Crystal	System	Method	Remark	Nuclear quadrupole coupling constant C_Q of ⁶⁷Zn [MHz]
amorphous mixed oxide of indium, gallium and zinc in the atomic proportions 5:1:6	Zn atom (bonded to 4 O; 2.40 Å from the defect) at interstitial H (charge -1; as a hydroxyl; nearest metals Zn at 2.4 Å, In at 2.6 Å, In at 2.8 Å, In at 2.9 Å and In at 3.1 Å)	HSE06 on r2SCAN geometries	such values missed their lab check; a learned potential made the glass; metals trap two of the electrons, and in HSE06 such forms are almost never as stable as charge +1; includes a lasting rearrangement of the glass	-19.8